Formula & System & Method & Remark & ETS − EIS, with the reactants adsorbed separately as the initial state [eV] \\
\hline
reaction Co(acac)* + H* → Co* + Hacac* on Si-terminated CoSi2(111) & Hacac: acetylacetone (enol), acac: acetylacetonate & optB88-vdW//rev-vdW-DF2 & the same calculation in rev-vdW-DF2 missed its lab check & 1.05 \\